Computed values

formula	system	theory	remark	¹¹⁵In C_Q [MHz]
InGaZnO4 with an amorphous structure	In atom (bonded to 5 O; 3.89 Å from the defect) at an O vacancy holding one H (charge -1; as H on metal; the missing O was bonded to 3 In; nearest metals In at 1.9 Å, In at 2.0 Å, In at 2.2 Å, Zn at 3.0 Å and In at 3.1 Å)	LAK on r²SCAN geometries	such values missed their lab check, which had only other elements; a learned potential made the glass; it may ionize in a larger cell; metals trap two of the electrons, and in HSE06 such forms are almost never as stable as charge +1; the sign means little, as η is near 1	-244